Calculated properties

a mean-field microkinetic model on rev-vdW-DF2 (worse than guessing on published processes) gives thermal ALD of TiSi2 on Si/Ti-terminated C54-TiSi2(131) (axes a < b < c) from Ti(N(CH3)2)3Cp, then SiH4, then H2 (doses: 10 Pa for 2 s then 100 Pa for 10 s then 100 Pa for 10 s, with 5 s purges) (remark: this model missed its lab check; the precursor already loosens a ligand as it lands; the model has no sink for the precursor's carbon, so any that stays limits growth; saturation is unsure, as dense layers rebuild the surface; self-limited growth, with solid SiC favoured) a net Si GPC at 400 °C of 1.0 atoms/nm² and a net Ti GPC at 400 °C of 0.50 atoms/nm². a mean-field microkinetic model on rev-vdW-DF2 (worse than guessing on published processes) predicts that NiSi-on-NiSi(111) thermal ALD (Ni/Si-terminated starting surface, NiCl2 pulse then SiH3CH3 pulse) (doses: 10 Pa for 2 s then 100 Pa for 10 s, with 5 s purges) (remark: this model missed its lab check; growth may be false or begin too cold, as the functionals may put it too far downhill; growth from the precursor alone may be false; saturation is unsure, as dense layers rebuild the surface; unlimited, CVD-like growth from an endless supply of gas, off the film's composition, with solid C favoured) has a net Si GPC at 300 °C of 0.019 atoms/nm². a mean-field microkinetic model on rev-vdW-DF2 (worse than guessing on published processes) predicts that thermal ALD of TiSi on Si-terminated TiSi(210) (axes b < c < a) from Ti(N(CH3)2)4, then Si2Cl6, then H2 (doses: 10 Pa for 2 s then 100 Pa for 10 s then 100 Pa for 10 s, with 5 s purges) (remark: this model missed its lab check; growth from the precursor alone may be false; the model has no sink for the precursor's carbon, so any that stays limits growth; whether it grows is reversed if a metal atom can join or leave the film with one halogen; saturation is unsure, as dense layers rebuild the surface; no growth of TiSi, with solid TiN favoured; that may be false, as this functional puts deposition too far uphill) has a net Si GPC at 100 °C of 0.00 atoms/nm² and a net Ti GPC at 100 °C of 0.00 atoms/nm². a mean-field microkinetic model on r2SCAN+rVV10//rev-vdW-DF2 (worse than guessing on published processes) gives thermal ALD of Ti5Si3 on Si/Ti-terminated Ti5Si3(0001) from Ti(N(CH3)2)2Cl2, then SiH3Cl (doses: 10 Pa for 2 s then 100 Pa for 10 s, with 5 s purges) (remark: this model missed its lab check; growth from the precursor alone may be false; the model has no sink for the precursor's carbon, so any that stays limits growth; self-limited growth, off the film's composition, with solid SiC favoured; not yet steady) a net Si GPC at 300 °C of 1.0 atoms/nm² and a net Ti GPC at 300 °C of 0.51 atoms/nm². a mean-field microkinetic model on optB88-vdW//rev-vdW-DF2 (worse than guessing on published processes) predicts that thermal ALD of ZrSi2 on Si-terminated ZrSi2(021) (axes c < a < b) from Zr(N(CH3)2)4, then Si2Cl6, then H2 (doses: 10 Pa for 2 s then 100 Pa for 10 s then 100 Pa for 10 s, with 5 s purges) (remark: this model missed its lab check; growth from the precursor alone may be false; the model has no sink for the precursor's carbon, so any that stays limits growth; unlimited, CVD-like growth from an endless supply of gas, off the film's composition, with solid ZrC favoured; the precursor alone deposits more if its residues can form a compound; not yet steady) has a net Si GPC at 300 °C of 2.4 atoms/nm² and a net Zr GPC at 300 °C of 2.4 atoms/nm².